Simulation summary

Within r2SCAN, the (110) surface of Fe3Ag (space group Pm-3m) is found to have a surface energy of 1.83 J/m².
Within r2SCAN, a (101̄2)-oriented surface of 4H-metallic silver (space group P6₃/mmc, #194) is found to have a surface energy of 0.97 J/m². As measured, Ag (Fm-3m) has a mean surface energy of 1.14 J/m².
Within r2SCAN+rVV10, a (2 3 1)-oriented surface of In₄Se (space group I4/m, #87) (remark: perhaps lowered by a distortion) is found to have a surface energy of 0.36 J/m².
Within r2SCAN, the (110) surface of WReCoB2 (space group Imm2) (no spin) is found to have a surface energy of 3.22 J/m².
Within r2SCAN, a (011̄2)-oriented surface of Mn₄Fe₃Al (space group R3̄m, #166) is found to have a surface energy of 1.99 J/m².
Within r2SCAN, a (1 0 1)-oriented surface of CaFe2O4-type CaCo₂O₄ (treated as non-magnetic) is found to have a surface energy of 2.09 J/m².
Within r2SCAN, a (0 0 1)-oriented surface of Nb₃Cu (space group P4/nmm, #129) is found to have a surface energy of 2.11 J/m².
A (0001)-oriented surface of CaSb₄Te₇ (space group P3̄m1, #164) was studied in r2SCAN+rVV10, where its surface energy equals 0.16 J/m².
Within r2SCAN, a (1 1 0)-oriented surface of CoNi₂ (space group Immm, #71) is found to have a surface energy of 2.27 J/m².
Within r2SCAN, a (1 0 5)-oriented surface of Ba₃Ca₄ (space group I4/mmm, #139) is found to have a surface energy of 0.44 J/m².
The (101) surface of BaTe2 (space group I4/mcm) was studied in r2SCAN, where its surface energy equals 0.38 J/m².
Within r2SCAN, a (011̄2)-oriented surface of TaCo₃ (space group R3̄m, #166) is found to have a surface energy of 2.66 J/m².
A (101̄4)-oriented surface of Bi₂SiSe₄ (space group R3m, #160) was studied in r2SCAN+rVV10 (remark: may be polar), where its surface energy equals 0.41 J/m².
Within r2SCAN, a (1 0 1̄)-oriented surface of lithium triniobate (space group P2₁/c, #14) is found to have a surface energy of 1.03 J/m².
A (101̄1)-oriented surface of wurtsalt ZnZrN₂ was studied in r2SCAN (remark: may be polar), where its surface energy equals 1.62 J/m².
Within r2SCAN, a (3 3 1)-oriented surface of Ho₂Pd₆Be (space group Fm3̄m, #225) is found to have a surface energy of 1.71 J/m².
The (201) surface of PrPd2Sn4 (space group Pnma) was studied in r2SCAN+rVV10 (remark: perhaps lowered by a distortion), where its surface energy equals 0.93 J/m².
A (101̄7)-oriented surface of Ca₂AsCl (space group R3̄m, #166) was studied in r2SCAN+rVV10, where its surface energy equals 0.57 J/m².
Within r2SCAN, a (0 0 1)-oriented surface of Ag₂HgSiS₄ (space group I4̄2m, #121) (remark: may be polar) is found to have a surface energy of 1.06 J/m².
A (0 0 1)-oriented surface of Ti₄AlN₂ (space group Cmcm, #63) was studied in r2SCAN, where its surface energy equals 2.08 J/m².
Within r2SCAN+rVV10, a (1 0 0)-oriented surface of La₂B₄O₉ (space group P1̄, #2) is found to have a surface energy of 1.02 J/m².
A (1 1 0)-oriented surface of BaZnGeSe₄ (space group Ama2, #40) was studied in r2SCAN, where its surface energy equals 0.26 J/m².
The (010) surface of Ca2PtO4 (space group Cmmm) was studied in r2SCAN, where its surface energy equals 1.19 J/m².
The (100) surface of RbMgBO3 (space group P213) was studied in r2SCAN, where its surface energy equals 0.74 J/m².
Within PBEsol, a (101̄2)-oriented surface of CaAuP (space group P6₃/mmc, #194) is found to have a surface energy of 0.82 J/m².
Within r2SCAN, a (0001)-oriented surface of KZn₂(BO₃)Br₂ (space group R32, #155) is found to have a surface energy of 0.24 J/m².
Within r2SCAN, the (132) surface of Nb3GaN (space group Cmcm) is found to have a surface energy of 2.32 J/m².
Within r2SCAN+rVV10, a (011̄2)-oriented surface of corundum-type diindium trioxide is found to have a surface energy of 1.53 J/m².
Within r2SCAN, a (213̄0)-oriented surface of ZrFe₃Si₂ (space group P6/mmm, #191) is found to have a surface energy of 2.47 J/m².
A (1 1 1)-oriented surface of Pb₂Te₃ (space group C2/c, #15) was studied in r2SCAN+rVV10, where its surface energy equals 0.38 J/m².
A (101̄1)-oriented surface of Hf₅Sn₃ (space group P6₃/mcm, #193) was studied in r2SCAN+rVV10, where its surface energy equals 1.96 J/m².
Within r2SCAN, a (0 1 2)-oriented surface of MnPd₂ (space group Pnma, #62) is found to have a surface energy of 1.70 J/m².